Computed values

Ca(110) on an YScO3(001) substrate, lattice match 2 by r²SCAN+rVV10 with HSE06 band edges (remark: this method failed a lab check: a barrier's change between two metals on one substrate) → n-type Schottky barrier 2.01 eV, p-type Schottky barrier 4.29 eV
Zr2Si(001) on an YPtSb(100) substrate by r²SCAN+rVV10 with HSE06 band edges (remark: this method failed a lab check: a barrier's change between two metals on one substrate) → n-type Schottky barrier 0.649 eV, p-type Schottky barrier -0.00620 eV
Bi4Se3(0001) on a monoclinic HfZrO4(001) [ferroelectric hafnia (100)] substrate by r²SCAN+rVV10 with HSE06 band edges (remark: this method failed a lab check: a barrier's change between two metals on one substrate) → n-type Schottky barrier 1.60 eV, p-type Schottky barrier 4.12 eV
Ti5Te4(110) on a RbI(100) substrate, lattice match 2 by r²SCAN+rVV10 with HSE06 band edges (remark: this method failed a lab check: a barrier's change between two metals on one substrate) → n-type Schottky barrier 1.58 eV, p-type Schottky barrier 3.03 eV
Pd4Se(100) on a cubic LaAlO3(110) substrate by r²SCAN+rVV10 with HSE06 band edges (remark: this method failed a lab check: a barrier's change between two metals on one substrate) → n-type Schottky barrier 1.78 eV, p-type Schottky barrier 3.08 eV
AuZn(110) on a monoclinic Al2O3(100) substrate by r²SCAN+rVV10 with HSE06 band edges (remark: this method failed a lab check: a barrier's change between two metals on one substrate) → n-type Schottky barrier 2.98 eV, p-type Schottky barrier 3.66 eV
TiN(100) on a SnO2(110) substrate by r²SCAN+rVV10 with HSE06 band edges (remark: this method failed a lab check: a barrier's change between two metals on one substrate) → n-type Schottky barrier -0.658 eV, p-type Schottky barrier 3.51 eV
MoSi2(001) on an Ag2SiS3(001) substrate by r²SCAN+rVV10 with HSE06 band edges (remark: this method failed a lab check: a barrier's change between two metals on one substrate) → n-type Schottky barrier 1.01 eV, p-type Schottky barrier 1.50 eV
YB6(110) on an orthorhombic BaTiO3(010) substrate by r²SCAN+rVV10 with HSE06 band edges (remark: this method failed a lab check: a barrier's change between two metals on one substrate) → n-type Schottky barrier 0.312 eV, p-type Schottky barrier 3.20 eV
amorphous HfTiO4 on 4H-SiC by r²SCAN with hybrid band edges (remark: a learned potential made the glass; this method failed a lab check: barrier for electrons) → conduction-edge offset (HfTiO4 relative to 4H-SiC) -0.00300 eV
monolayer SnS2/ZrC(100) by r²SCAN+rVV10 with HSE06 band edges (remark: the sheet didn't stay whole; this method failed a lab check: a barrier's change between two contacts, against spectra) → n-type Schottky barrier 0.206 eV, p-type Schottky barrier 2.26 eV
Ta2C(0001) on a B6As(01-12) substrate by r²SCAN+rVV10 with HSE06 band edges (remark: this method failed a lab check: a barrier's change between two metals on one substrate) → n-type Schottky barrier 1.03 eV, p-type Schottky barrier 2.36 eV
4H-SiC with an Al0.5Ta0.5O1.22N0.52 overlayer by r²SCAN with hybrid band edges (remark: a learned potential made the glass; this method failed a lab check: barrier for electrons) → conduction-edge offset (Al0.5Ta0.5O1.22N0.52 relative to 4H-SiC) -0.135 eV
HfN(100) on an YScO3(001) substrate by r²SCAN+rVV10 with HSE06 band edges (remark: this method failed a lab check: a barrier's change between two metals on one substrate) → n-type Schottky barrier 2.01 eV, p-type Schottky barrier 4.29 eV
hexagonal Co(0001) on a MgO(100) substrate by r²SCAN+rVV10 with HSE06 band edges (remark: this method failed a lab check: a barrier's change between two metals on one substrate) → n-type Schottky barrier 3.56 eV, p-type Schottky barrier 3.13 eV
Cs(110) on a La2Hf2O7(110) substrate by r²SCAN+rVV10 with HSE06 band edges (remark: this method failed a lab check: a barrier's change between two metals on one substrate) → n-type Schottky barrier 0.982 eV, p-type Schottky barrier 4.92 eV